Relaxed structures from a DFT study of these cases:
- a 2-atom Re cluster on bare β-Si3N4(0001)
- a single Re adatom on bare β-Si3N4(0001)
- a 3-atom Re cluster on bare β-Si3N4(0001)
- a 4-atom Re cluster on bare β-Si3N4(0001)
- a 5-atom Re cluster on bare β-Si3N4(0001)
- a 6-atom Re cluster on bare β-Si3N4(0001)

They can include metastable forms and reference structures, such as a clean host or a free molecule. Learned potentials proposed many of the starting structures, and made any amorphous part.

A slab (H18N60Re4Si45, net moment 2 μB), relaxed in rev-vdW-DF2 with the first 60 atoms held:
127
Lattice="13.1581 0 0 -6.5791 11.3953 0 0 0 25.8" pbc="T T F"
H 10.907 0.976 2
H 6.859 1.36 2
H 1.971 1.461 2
H 4.328 4.775 2
H 0.28 5.159 2
H 8.55 5.26 2
H -2.251 8.573 2
H 6.859 8.957 2
H 1.971 9.058 2
H 4.547 1.866 2.36
H -0.658 2.726 2.36
H 9.269 3.005 2.36
H -2.032 5.664 2.36
H 5.922 6.525 2.36
H 2.69 6.803 2.36
H 4.547 9.463 2.36
H -0.657 10.323 2.36
H -3.889 10.601 2.36
N 8.772 0 3.197
Si 10.487 0.212 3.197
Si 7.731 1.379 3.197
Si 1.52 2.207 3.197
N -0.204 2.392 3.197
N 4.609 2.426 3.197
N 8.752 2.779 3.197
N 2.193 3.798 3.197
Si 3.908 4.011 3.197
Si 1.152 5.177 3.197
Si 8.099 6.006 3.197
N -1.97 6.225 3.197
N 6.376 6.19 3.197
N 2.173 6.577 3.197
N -4.386 7.597 3.197
Si -2.672 7.809 3.197
Si 7.731 8.975 3.197
Si 1.52 9.804 3.197
N -0.204 9.989 3.197
N 4.609 10.023 3.197
N -4.406 10.375 3.197
N 4.386 0 4.649
N 10.985 1.02 4.649
N 1.97 1.372 4.649
N 6.782 1.406 4.649
Si 5.059 1.591 4.649
Si -1.152 2.42 4.649
Si 9.251 3.586 4.649
N -2.193 3.798 4.649
N 4.406 4.818 4.649
N 0.203 5.205 4.649
N 8.549 5.171 4.649
Si -1.52 5.39 4.649
Si 5.427 6.218 4.649
Si 2.672 7.384 4.649
N 4.386 7.597 4.649
N -2.173 8.617 4.649
N 1.97 8.969 4.649
N 6.782 9.003 4.649
Si 5.059 9.188 4.649
Si -1.152 10.017 4.649
Si -3.908 11.183 4.649
Si 10.493 0.197 6.087
Si 7.736 1.396 6.11
Si 1.502 2.209 6.087
N -0.227 2.35 6.122
N 4.623 2.411 6.116
N 8.758 2.798 6.116
N 2.188 3.809 6.136
Si 3.919 3.997 6.111
Si 1.162 5.212 6.091
Si 8.081 6.002 6.111
N -1.92 6.21 6.131
N 6.356 6.186 6.116
N 2.161 6.628 6.131
N -4.374 7.596 6.136
Si -2.647 7.783 6.091
Si 7.741 8.99 6.087
Si 1.485 9.796 6.091
N -0.241 9.953 6.131
N 4.657 10.024 6.122
N -4.432 10.417 6.122
N 2.186 11.385 6.136
N 10.879 1.054 7.566
N 2.053 1.447 7.566
N 6.806 1.392 7.567
Si 5.068 1.552 7.584
Si 9.28 3.613 7.584
N -2.171 3.797 7.601
N 4.381 4.804 7.567
N 0.249 5.154 7.585
N 8.549 5.199 7.567
Si 5.389 6.23 7.584
N 4.376 7.617 7.601
N -2.241 8.603 7.585
N 6.806 8.894 7.566
N 1.992 9.034 7.585
N -2.206 11.377 7.601
Si -1.149 2.396 7.653
Si -1.487 5.384 7.663
Si 2.66 7.416 7.663
Si 5.078 9.203 7.653
Si -1.174 9.991 7.663
Si -3.93 11.192 7.653
Si 1.373 2.388 8.819
Si 1.399 5.246 8.848
Si -2.736 7.56 8.848
Si -5.197 9.012 8.818
Si 1.336 9.984 8.848
Si 3.824 11.39 8.818
Si 7.657 1.473 9.115
N -0.223 2.388 9.065
N 4.604 2.371 9.063
N 8.803 2.802 9.063
Si 4.025 4.028 9.115
Si 8.054 5.895 9.115
N -1.978 6.153 9.092
N 6.33 6.223 9.063
N 2.239 6.606 9.092
N -0.262 10.032 9.092
N 4.622 10.009 9.065
N -4.4 10.394 9.065
N 8.748 0.032 9.312
N 2.232 3.803 9.312
N 8.757 7.561 9.312
Re 5.915 2.457 10.541
Re 8.072 3.894 10.542
Re 5.75 5.044 10.541
Re 6.579 3.799 12.38

A slab (H18N60Re5Si45, net moment 1 μB), relaxed in r2SCAN+rVV10 with the first 60 atoms held:
128
Lattice="13.1581 0 0 -6.5791 11.3953 0 0 0 25.8" pbc="T T F"
H 10.907 0.976 2
H 6.859 1.36 2
H 1.971 1.461 2
H 4.328 4.775 2
H 0.28 5.159 2
H 8.55 5.26 2
H -2.251 8.573 2
H 6.859 8.957 2
H 1.971 9.058 2
H 4.547 1.866 2.36
H -0.658 2.726 2.36
H 9.269 3.005 2.36
H -2.032 5.664 2.36
H 5.922 6.525 2.36
H 2.69 6.803 2.36
H 4.547 9.463 2.36
H -0.657 10.323 2.36
H -3.889 10.601 2.36
N 8.772 0 3.197
Si 10.487 0.212 3.197
Si 7.731 1.379 3.197
Si 1.52 2.207 3.197
N -0.204 2.392 3.197
N 4.609 2.426 3.197
N 8.752 2.779 3.197
N 2.193 3.798 3.197
Si 3.908 4.011 3.197
Si 1.152 5.177 3.197
Si 8.099 6.006 3.197
N -1.97 6.225 3.197
N 6.376 6.19 3.197
N 2.173 6.577 3.197
N -4.386 7.597 3.197
Si -2.672 7.809 3.197
Si 7.731 8.975 3.197
Si 1.52 9.804 3.197
N -0.204 9.989 3.197
N 4.609 10.023 3.197
N -4.406 10.375 3.197
N 4.386 0 4.649
N 10.985 1.02 4.649
N 1.97 1.372 4.649
N 6.782 1.406 4.649
Si 5.059 1.591 4.649
Si -1.152 2.42 4.649
Si 9.251 3.586 4.649
N -2.193 3.798 4.649
N 4.406 4.818 4.649
N 0.203 5.205 4.649
N 8.549 5.171 4.649
Si -1.52 5.39 4.649
Si 5.427 6.218 4.649
Si 2.672 7.384 4.649
N 4.386 7.597 4.649
N -2.173 8.617 4.649
N 1.97 8.969 4.649
N 6.782 9.003 4.649
Si 5.059 9.188 4.649
Si -1.152 10.017 4.649
Si -3.908 11.183 4.649
N 8.727 2.736 6.043
Si 10.518 0.166 6.081
Si 7.721 1.32 6.07
Si 1.498 2.198 6.121
N -0.251 2.376 6.142
N 4.667 2.429 6.111
N 2.208 3.781 6.114
Si 3.934 4.001 6.085
Si 1.196 5.182 6.074
Si 8.067 6.024 6.102
N -1.983 6.212 6.062
N 6.353 6.157 6.11
N 2.185 6.598 6.103
N -4.387 7.607 6.118
Si -2.678 7.81 6.099
Si 7.745 9.006 6.079
Si 1.496 9.772 6.123
N -0.222 10.003 6.114
N 4.666 10.004 6.128
N -4.411 10.414 6.109
N 2.212 11.367 6.147
Si 9.127 3.58 7.442
Si -1.466 5.367 7.447
N 4.321 4.866 7.547
N 0.215 5.148 7.476
N 8.592 5.181 7.522
N 4.365 0.03 7.572
N 10.928 1 7.587
N 1.895 1.401 7.599
N 6.83 1.368 7.575
Si 5.057 1.613 7.646
Si -1.152 2.362 7.645
Si 2.724 7.396 7.578
N 4.424 7.581 7.617
N -2.162 8.57 7.552
N 6.839 8.931 7.556
N 1.968 8.978 7.583
Si -1.219 10.03 7.575
Si -3.941 11.212 7.648
N 10.905 3.772 7.651
Si 5.489 6.194 7.681
Si 5.121 9.155 7.655
Si 7.966 1.392 8.829
Si 3.777 3.819 8.772
Si -5.13 8.97 8.785
Si 3.839 11.31 8.818
N -2.048 6.077 8.889
N 4.585 2.444 9.015
N 8.813 2.814 9.001
Si 1.029 5.221 9.039
N 6.459 6.159 9.027
N 2.15 6.572 8.978
N -0.287 10.014 9.024
N -4.344 10.353 9.026
Si 1.477 2.183 9.118
N -0.256 2.517 9.127
Si 8.092 5.965 9.121
Si -2.537 7.776 9.091
Si 1.397 9.65 9.116
N 4.641 9.953 9.06
N 2.134 3.84 9.219
N -4.293 7.576 9.255
N 2.178 11.345 9.29
Re 10.15 4.297 9.624
Re -0.734 6.026 10.463
Re 1.249 7.459 10.469
Re -0.73 8.726 10.514
Re -1.105 3.607 10.61

A slab (H18N60Re5Si45, net moment 3 μB), relaxed in r2SCAN+rVV10 with the first 60 atoms held:
128
Lattice="13.1581 0 0 -6.5791 11.3953 0 0 0 25.8" pbc="T T F"
H 10.907 0.976 2
H 6.859 1.36 2
H 1.971 1.461 2
H 4.328 4.775 2
H 0.28 5.159 2
H 8.55 5.26 2
H -2.251 8.573 2
H 6.859 8.957 2
H 1.971 9.058 2
H 4.547 1.866 2.36
H -0.658 2.726 2.36
H 9.269 3.005 2.36
H -2.032 5.664 2.36
H 5.922 6.525 2.36
H 2.69 6.803 2.36
H 4.547 9.463 2.36
H -0.657 10.323 2.36
H -3.889 10.601 2.36
N 8.772 0 3.197
Si 10.487 0.212 3.197
Si 7.731 1.379 3.197
Si 1.52 2.207 3.197
N -0.204 2.392 3.197
N 4.609 2.426 3.197
N 8.752 2.779 3.197
N 2.193 3.798 3.197
Si 3.908 4.011 3.197
Si 1.152 5.177 3.197
Si 8.099 6.006 3.197
N -1.97 6.225 3.197
N 6.376 6.19 3.197
N 2.173 6.577 3.197
N -4.386 7.597 3.197
Si -2.672 7.809 3.197
Si 7.731 8.975 3.197
Si 1.52 9.804 3.197
N -0.204 9.989 3.197
N 4.609 10.023 3.197
N -4.406 10.375 3.197
N 4.386 0 4.649
N 10.985 1.02 4.649
N 1.97 1.372 4.649
N 6.782 1.406 4.649
Si 5.059 1.591 4.649
Si -1.152 2.42 4.649
Si 9.251 3.586 4.649
N -2.193 3.798 4.649
N 4.406 4.818 4.649
N 0.203 5.205 4.649
N 8.549 5.171 4.649
Si -1.52 5.39 4.649
Si 5.427 6.218 4.649
Si 2.672 7.384 4.649
N 4.386 7.597 4.649
N -2.173 8.617 4.649
N 1.97 8.969 4.649
N 6.782 9.003 4.649
Si 5.059 9.188 4.649
Si -1.152 10.017 4.649
Si -3.908 11.183 4.649
N -2.001 6.262 6.042
Si 10.488 0.165 6.079
Si 7.749 1.399 6.075
Si 1.524 2.215 6.099
N -0.209 2.399 6.064
N 4.66 2.417 6.114
N 8.759 2.827 6.142
N 2.202 3.796 6.114
Si 3.925 3.99 6.081
Si 1.177 5.196 6.104
Si 8.052 6.018 6.074
N 6.336 6.152 6.122
N 2.155 6.612 6.11
N 8.744 7.604 6.136
Si -2.702 7.852 6.108
Si 7.723 9.01 6.122
Si 1.496 9.783 6.085
N -0.223 9.954 6.109
N 4.624 9.995 6.11
N -4.381 10.388 6.111
N 2.181 11.393 6.127
N 10.938 1.023 7.493
N 1.94 1.395 7.549
Si -1.194 2.382 7.451
N 0.181 5.157 7.52
Si -1.48 5.515 7.454
N 2.061 9.013 7.547
N 4.43 0.009 7.573
N 6.856 1.434 7.576
Si 9.202 3.655 7.634
N -2.192 3.849 7.646
N 4.316 4.808 7.557
N 8.572 5.246 7.573
N 4.362 7.563 7.618
N -2.187 8.576 7.598
N 6.802 9.007 7.584
Si 5.06 9.124 7.588
Si -1.141 9.992 7.643
Si -3.859 11.239 7.562
Si 5.089 1.608 7.652
Si 5.387 6.176 7.658
Si 2.632 7.327 7.683
Si 7.988 1.381 8.817
Si 3.764 3.757 8.788
Si 7.907 6.268 8.793
Si 1.428 9.976 8.782
N -0.283 2.528 8.891
N 4.617 2.408 9.038
N -1.984 6.103 9.013
N 6.329 6.184 9.047
N 2.088 6.526 9.028
N 4.643 10.012 9.005
N -0.157 10.093 9.007
N -4.348 10.454 9.01
Si 10.686 0.268 9.07
Si 1.436 2.091 9.103
N 8.862 2.773 9.121
Si 1.11 5.2 9.121
Si -2.62 7.729 9.088
Si 7.697 9.133 9.11
N 2.138 3.723 9.248
N 8.876 0.008 9.256
N -4.402 7.656 9.26
Re -1.357 4.247 9.618
Re 1.383 0.052 10.503
Re 12.226 1.395 10.476
Re 5.886 10.347 10.512
Re 10.329 2.919 10.67

A slab (H18N60Re5Si45, net moment 3 μB), relaxed in r2SCAN+rVV10 with the first 60 atoms held:
128
Lattice="13.1581 0 0 -6.5791 11.3953 0 0 0 25.8" pbc="T T F"
H 10.907 0.976 2
H 6.859 1.36 2
H 1.971 1.461 2
H 4.328 4.775 2
H 0.28 5.159 2
H 8.55 5.26 2
H -2.251 8.573 2
H 6.859 8.957 2
H 1.971 9.058 2
H 4.547 1.866 2.36
H -0.658 2.726 2.36
H 9.269 3.005 2.36
H -2.032 5.664 2.36
H 5.922 6.525 2.36
H 2.69 6.803 2.36
H 4.547 9.463 2.36
H -0.657 10.323 2.36
H -3.889 10.601 2.36
N 8.772 0 3.197
Si 10.487 0.212 3.197
Si 7.731 1.379 3.197
Si 1.52 2.207 3.197
N -0.204 2.392 3.197
N 4.609 2.426 3.197
N 8.752 2.779 3.197
N 2.193 3.798 3.197
Si 3.908 4.011 3.197
Si 1.152 5.177 3.197
Si 8.099 6.006 3.197
N -1.97 6.225 3.197
N 6.376 6.19 3.197
N 2.173 6.577 3.197
N -4.386 7.597 3.197
Si -2.672 7.809 3.197
Si 7.731 8.975 3.197
Si 1.52 9.804 3.197
N -0.204 9.989 3.197
N 4.609 10.023 3.197
N -4.406 10.375 3.197
N 4.386 0 4.649
N 10.985 1.02 4.649
N 1.97 1.372 4.649
N 6.782 1.406 4.649
Si 5.059 1.591 4.649
Si -1.152 2.42 4.649
Si 9.251 3.586 4.649
N -2.193 3.798 4.649
N 4.406 4.818 4.649
N 0.203 5.205 4.649
N 8.549 5.171 4.649
Si -1.52 5.39 4.649
Si 5.427 6.218 4.649
Si 2.672 7.384 4.649
N 4.386 7.597 4.649
N -2.173 8.617 4.649
N 1.97 8.969 4.649
N 6.782 9.003 4.649
Si 5.059 9.188 4.649
Si -1.152 10.017 4.649
Si -3.908 11.183 4.649
N 8.774 0 6.127
Si 10.497 0.185 6.078
Si 7.724 1.399 6.087
Si 1.486 2.206 6.077
N -0.24 2.363 6.112
N 4.652 2.421 6.109
N 8.712 2.826 6.113
N 2.185 3.792 6.113
Si 3.913 3.974 6.089
Si 1.16 5.178 6.094
Si 8.127 6.026 6.074
N -1.973 6.204 6.109
N 6.402 6.201 6.069
N 2.181 6.59 6.077
N -4.365 7.616 6.132
Si -2.635 7.805 6.124
Si 7.763 9.012 6.073
Si 1.485 9.81 6.102
N -0.232 9.982 6.109
N 4.657 10 6.127
N -4.41 10.425 6.122
N 1.992 1.44 7.549
N 4.363 4.861 7.485
N 0.217 5.204 7.532
Si 5.45 6.165 7.488
Si 2.699 7.432 7.479
N 1.983 8.987 7.545
N 4.379 0.051 7.622
N 10.917 1 7.555
N 6.791 1.299 7.559
Si -1.178 2.392 7.636
Si 9.209 3.589 7.649
N 10.929 3.77 7.568
N 8.532 5.239 7.589
Si -1.517 5.326 7.56
N -2.184 8.61 7.592
N 6.852 8.922 7.564
Si -1.198 10.061 7.579
Si -3.911 11.24 7.649
Si 5.049 1.67 7.688
N 4.43 7.593 7.67
Si 5.138 9.217 7.652
Si 7.963 1.389 8.783
Si 1.348 2.415 8.787
Si 7.902 6.216 8.828
Si -5.133 9.053 8.803
Si 3.861 11.359 8.812
N 2.339 6.472 8.875
N -0.248 2.405 9.027
N 4.623 2.562 9.022
N 8.747 2.77 9.035
Si 3.921 4.054 9.05
N -1.966 6.125 9.013
N -0.197 10.017 8.989
Si 1.081 5.23 9.06
N 6.258 6.223 9.053
Si -2.475 7.779 9.138
Si 1.519 9.669 9.115
N 4.661 9.983 9.061
N -4.365 10.43 9.054
N 2.145 3.83 9.249
N -4.353 7.595 9.295
N 2.208 11.342 9.265
Re 4.176 6.429 9.853
Re -0.522 8.748 10.422
Re -0.627 6.361 10.475
Re 1.578 7.469 10.5
Re 3.267 6.362 11.864

A slab (H18N60Re5Si45, net moment 1 μB), relaxed in r2SCAN+rVV10 with the first 60 atoms held:
128
Lattice="13.1581 0 0 -6.5791 11.3953 0 0 0 25.8" pbc="T T F"
H 10.907 0.976 2
H 6.859 1.36 2
H 1.971 1.461 2
H 4.328 4.775 2
H 0.28 5.159 2
H 8.55 5.26 2
H -2.251 8.573 2
H 6.859 8.957 2
H 1.971 9.058 2
H 4.547 1.866 2.36
H -0.658 2.726 2.36
H 9.269 3.005 2.36
H -2.032 5.664 2.36
H 5.922 6.525 2.36
H 2.69 6.803 2.36
H 4.547 9.463 2.36
H -0.657 10.323 2.36
H -3.889 10.601 2.36
N 8.772 0 3.197
Si 10.487 0.212 3.197
Si 7.731 1.379 3.197
Si 1.52 2.207 3.197
N -0.204 2.392 3.197
N 4.609 2.426 3.197
N 8.752 2.779 3.197
N 2.193 3.798 3.197
Si 3.908 4.011 3.197
Si 1.152 5.177 3.197
Si 8.099 6.006 3.197
N -1.97 6.225 3.197
N 6.376 6.19 3.197
N 2.173 6.577 3.197
N -4.386 7.597 3.197
Si -2.672 7.809 3.197
Si 7.731 8.975 3.197
Si 1.52 9.804 3.197
N -0.204 9.989 3.197
N 4.609 10.023 3.197
N -4.406 10.375 3.197
N 4.386 0 4.649
N 10.985 1.02 4.649
N 1.97 1.372 4.649
N 6.782 1.406 4.649
Si 5.059 1.591 4.649
Si -1.152 2.42 4.649
Si 9.251 3.586 4.649
N -2.193 3.798 4.649
N 4.406 4.818 4.649
N 0.203 5.205 4.649
N 8.549 5.171 4.649
Si -1.52 5.39 4.649
Si 5.427 6.218 4.649
Si 2.672 7.384 4.649
N 4.386 7.597 4.649
N -2.173 8.617 4.649
N 1.97 8.969 4.649
N 6.782 9.003 4.649
Si 5.059 9.188 4.649
Si -1.152 10.017 4.649
Si -3.908 11.183 4.649
Si 10.491 0.196 6.073
Si 7.738 1.407 6.112
Si 1.502 2.205 6.075
N -0.219 2.345 6.105
N 4.629 2.415 6.1
N 8.767 2.793 6.103
N 2.19 3.802 6.126
Si 3.917 3.996 6.103
Si 1.172 5.208 6.073
Si 8.076 6.002 6.098
N -1.92 6.217 6.114
N 6.353 6.186 6.104
N 2.159 6.626 6.116
N -4.379 7.593 6.123
Si -2.653 7.781 6.077
Si 7.743 8.989 6.073
Si 1.48 9.806 6.075
N -0.244 9.954 6.121
N 4.654 10.028 6.107
N -4.432 10.414 6.109
N 2.181 11.394 6.131
N 10.895 1.05 7.541
Si 5.06 1.542 7.545
N -2.138 3.805 7.55
N 4.364 4.828 7.546
N 8.553 5.175 7.532
Si 5.36 6.252 7.545
N 6.8 8.884 7.539
N 2.049 1.439 7.552
N 6.806 1.418 7.589
Si -1.142 2.396 7.628
Si 9.327 3.61 7.551
N 0.256 5.156 7.552
Si -1.47 5.387 7.631
Si 2.649 7.431 7.638
N 4.36 7.633 7.576
N -2.254 8.594 7.568
N 1.991 9.046 7.557
Si 5.079 9.204 7.63
Si -1.184 9.977 7.649
Si -3.931 11.182 7.639
N -2.207 11.371 7.589
Si 1.375 2.415 8.77
Si 1.388 5.272 8.806
Si -2.756 7.522 8.799
Si 7.968 8.962 8.771
Si 1.327 9.992 8.801
Si 3.832 11.386 8.777
N 4.53 2.412 8.946
N -0.209 2.388 9.023
N 8.926 2.761 8.994
N -1.944 6.16 9.046
N 6.303 6.217 8.987
N 4.633 10.02 9.026
N -4.401 10.34 9.014
Si 7.745 1.483 9.086
Si 3.989 4.093 9.096
Si 8.005 5.832 9.059
N 2.204 6.632 9.05
N -0.257 10.008 9.05
N 8.76 0.019 9.27
N 2.21 3.834 9.278
N 8.739 7.498 9.258
Re 5.771 2.596 10.397
Re 7.908 3.741 10.393
Re 5.854 5.135 10.57
Re 4.905 3.439 12.359
Re 6.88 4.467 12.603

A slab (H18N60Re5Si45, net moment 1 μB), relaxed in PBEsol with the first 60 atoms held:
128
Lattice="13.1581 0 0 -6.5791 11.3953 0 0 0 25.8" pbc="T T F"
H 10.907 0.976 2
H 6.859 1.36 2
H 1.971 1.461 2
H 4.328 4.775 2
H 0.28 5.159 2
H 8.55 5.26 2
H -2.251 8.573 2
H 6.859 8.957 2
H 1.971 9.058 2
H 4.547 1.866 2.36
H -0.658 2.726 2.36
H 9.269 3.005 2.36
H -2.032 5.664 2.36
H 5.922 6.525 2.36
H 2.69 6.803 2.36
H 4.547 9.463 2.36
H -0.657 10.323 2.36
H -3.889 10.601 2.36
N 8.772 0 3.197
Si 10.487 0.212 3.197
Si 7.731 1.379 3.197
Si 1.52 2.207 3.197
N -0.204 2.392 3.197
N 4.609 2.426 3.197
N 8.752 2.779 3.197
N 2.193 3.798 3.197
Si 3.908 4.011 3.197
Si 1.152 5.177 3.197
Si 8.099 6.006 3.197
N -1.97 6.225 3.197
N 6.376 6.19 3.197
N 2.173 6.577 3.197
N -4.386 7.597 3.197
Si -2.672 7.809 3.197
Si 7.731 8.975 3.197
Si 1.52 9.804 3.197
N -0.204 9.989 3.197
N 4.609 10.023 3.197
N -4.406 10.375 3.197
N 4.386 0 4.649
N 10.985 1.02 4.649
N 1.97 1.372 4.649
N 6.782 1.406 4.649
Si 5.059 1.591 4.649
Si -1.152 2.42 4.649
Si 9.251 3.586 4.649
N -2.193 3.798 4.649
N 4.406 4.818 4.649
N 0.203 5.205 4.649
N 8.549 5.171 4.649
Si -1.52 5.39 4.649
Si 5.427 6.218 4.649
Si 2.672 7.384 4.649
N 4.386 7.597 4.649
N -2.173 8.617 4.649
N 1.97 8.969 4.649
N 6.782 9.003 4.649
Si 5.059 9.188 4.649
Si -1.152 10.017 4.649
Si -3.908 11.183 4.649
N -2.009 6.266 6.046
Si 10.486 0.17 6.088
Si 7.744 1.399 6.085
Si 1.532 2.209 6.111
N -0.204 2.395 6.067
N 4.656 2.42 6.117
N 8.759 2.827 6.148
N 2.202 3.796 6.127
Si 3.924 3.997 6.089
Si 1.172 5.194 6.113
Si 8.053 6.012 6.084
N 6.335 6.151 6.129
N 2.156 6.611 6.115
Si -2.711 7.858 6.106
Si 7.712 9.012 6.138
Si 1.5 9.779 6.093
N -0.223 9.952 6.115
N 4.626 9.998 6.114
N -4.379 10.384 6.118
N 2.178 11.392 6.14
N 8.737 7.604 6.154
N 10.928 1.029 7.51
Si -1.191 2.382 7.458
N 0.175 5.162 7.531
Si -1.486 5.52 7.466
N 4.433 0.009 7.577
N 1.946 1.392 7.567
N 6.843 1.446 7.582
Si 9.205 3.642 7.648
N 4.319 4.817 7.567
N 8.576 5.241 7.587
N 4.361 7.564 7.628
N -2.187 8.58 7.601
N 2.068 9.005 7.554
N 6.8 9.016 7.613
Si 5.05 9.132 7.598
Si -3.858 11.233 7.577
Si 5.074 1.618 7.659
N -2.189 3.851 7.652
Si 5.395 6.183 7.669
Si 2.63 7.312 7.696
Si -1.131 9.999 7.651
Si 3.748 3.764 8.796
Si 7.913 6.274 8.806
Si 1.432 9.967 8.796
Si 7.95 1.369 8.854
N -0.277 2.535 8.899
N 4.604 10.018 9.014
N -0.162 10.095 9.035
N -4.318 10.449 9.046
Si 10.656 0.295 9.099
Si 1.447 2.083 9.136
N 4.603 2.406 9.06
N 8.874 2.756 9.148
N -1.982 6.097 9.059
N 6.328 6.202 9.074
N 2.086 6.526 9.055
Si -2.637 7.701 9.051
Si 1.085 5.202 9.154
Si 7.687 9.149 9.161
N 8.863 0.004 9.293
N 2.126 3.73 9.277
N -4.389 7.661 9.297
Re -1.361 4.223 9.605
Re 1.391 0.055 10.514
Re 12.243 1.407 10.472
Re 5.868 10.392 10.46
Re 10.302 2.917 10.651

A slab (H18N60Re5Si45, net moment 1 μB), relaxed in rev-vdW-DF2 with the first 60 atoms held:
128
Lattice="13.1581 0 0 -6.5791 11.3953 0 0 0 25.8" pbc="T T F"
H 10.907 0.976 2
H 6.859 1.36 2
H 1.971 1.461 2
H 4.328 4.775 2
H 0.28 5.159 2
H 8.55 5.26 2
H -2.251 8.573 2
H 6.859 8.957 2
H 1.971 9.058 2
H 4.547 1.866 2.36
H -0.658 2.726 2.36
H 9.269 3.005 2.36
H -2.032 5.664 2.36
H 5.922 6.525 2.36
H 2.69 6.803 2.36
H 4.547 9.463 2.36
H -0.657 10.323 2.36
H -3.889 10.601 2.36
N 8.772 0 3.197
Si 10.487 0.212 3.197
Si 7.731 1.379 3.197
Si 1.52 2.207 3.197
N -0.204 2.392 3.197
N 4.609 2.426 3.197
N 8.752 2.779 3.197
N 2.193 3.798 3.197
Si 3.908 4.011 3.197
Si 1.152 5.177 3.197
Si 8.099 6.006 3.197
N -1.97 6.225 3.197
N 6.376 6.19 3.197
N 2.173 6.577 3.197
N -4.386 7.597 3.197
Si -2.672 7.809 3.197
Si 7.731 8.975 3.197
Si 1.52 9.804 3.197
N -0.204 9.989 3.197
N 4.609 10.023 3.197
N -4.406 10.375 3.197
N 4.386 0 4.649
N 10.985 1.02 4.649
N 1.97 1.372 4.649
N 6.782 1.406 4.649
Si 5.059 1.591 4.649
Si -1.152 2.42 4.649
Si 9.251 3.586 4.649
N -2.193 3.798 4.649
N 4.406 4.818 4.649
N 0.203 5.205 4.649
N 8.549 5.171 4.649
Si -1.52 5.39 4.649
Si 5.427 6.218 4.649
Si 2.672 7.384 4.649
N 4.386 7.597 4.649
N -2.173 8.617 4.649
N 1.97 8.969 4.649
N 6.782 9.003 4.649
Si 5.059 9.188 4.649
Si -1.152 10.017 4.649
Si -3.908 11.183 4.649
N 8.761 -0.001 6.141
Si 10.492 0.172 6.096
Si 7.744 1.398 6.091
Si 1.53 2.208 6.123
N -0.208 2.39 6.077
N 4.656 2.417 6.123
N 2.202 3.796 6.126
Si 3.925 3.996 6.094
Si 1.174 5.196 6.116
Si 8.055 6.01 6.09
N 6.336 6.151 6.133
N -2.006 6.258 6.054
N 2.156 6.614 6.121
Si -2.707 7.854 6.115
Si 7.71 9.01 6.147
Si 1.498 9.784 6.097
N -0.227 9.957 6.122
N 4.629 9.998 6.118
N -4.39 10.391 6.12
N 8.764 2.823 6.152
N 8.739 7.603 6.155
N 10.937 1.019 7.535
Si -1.174 2.374 7.487
N 0.189 5.168 7.542
Si -1.473 5.518 7.477
N 4.419 0.006 7.594
N 1.947 1.408 7.594
N 6.841 1.44 7.591
N 4.323 4.814 7.574
N 8.574 5.23 7.594
N 4.359 7.561 7.631
N -2.191 8.573 7.614
N 2.061 9.016 7.561
N 6.797 9.003 7.628
Si 5.053 9.126 7.599
Si -3.876 11.239 7.579
Si 5.074 1.614 7.67
Si 9.208 3.635 7.654
N -2.182 3.845 7.672
Si 5.396 6.181 7.675
Si 2.624 7.328 7.705
Si -1.144 9.992 7.661
Si 3.775 3.781 8.829
Si 7.922 6.233 8.844
Si 1.415 9.937 8.834
Si 7.925 1.372 8.888
N -0.266 2.537 8.938
N 4.599 9.999 9.022
N -4.374 10.432 9.024
Si 10.627 0.263 9.114
N 4.611 2.407 9.078
N -1.976 6.097 9.064
N 6.328 6.196 9.087
N 2.068 6.578 9.082
Si -2.615 7.718 9.102
N -0.181 10.088 9.053
Si 1.476 2.112 9.192
N 8.872 2.751 9.157
Si 1.093 5.232 9.175
Si 7.672 9.091 9.194
N 2.147 3.771 9.289
N -4.381 7.63 9.309
N 2.261 11.389 9.306
Re -1.373 4.232 9.649
Re 1.357 0.023 10.489
Re 12.232 1.352 10.497
Re 5.817 10.357 10.533
Re 10.295 2.924 10.696
